Simulation summary

Calculations on ordered Rb0.5K0.5Hg0.5Zn0.5As (P3m1, no. 156) with r2SCAN+rVV10 yield an absorption cross section per particle volume (C_abs/V) for a small sphere immersed in water, 400 to 700 nm of 7.1 μm²/μm³ and an absorption cross section per particle volume (C_abs/V) for a small sphere immersed in water, 700 to 1350 nm of 3.4 μm²/μm³.
With r2SCAN+rVV10, we obtain for RbLiCaI4 (P21/m) a theoretical smallest direct gap of 4.11 eV and a theoretical band gap with SOC of 3.75 eV.
With r2SCAN+U, we obtain for CoMgF4 (I4_1md, no. 109) a principal EFG component Vzz at the Mg site of 0.57 ×10²¹ V/m², a Mg quadrupolar asymmetry parameter ηQ of 0.64, a Mg quadrupolar coupling constant CQ (absolute value) of 2.76 MHz, a highest zero-field quadrupole resonance frequency of the Mg nuclei of 0.774 MHz, a principal EFG component Vzz at the Co site of -9.79 ×10²¹ V/m² and a Co quadrupolar asymmetry parameter ηQ of 0.02.
With r²SCAN, we obtain for Pd2CoSc5 (Pbam, no. 55) an unscreened plasma frequency of 1.97 eV, a vF,rms of 2.15 ×10⁵ m/s, a λ × ρ0 of 29.4 ×10⁻¹⁶ Ω m², a ħω_p,min of 1.53 eV, a plasma frequency along the direction where it is highest of 2.54 eV and a resistivity scaling figure of merit ρλ for the best axis of 18.4 ×10⁻¹⁶ Ω m².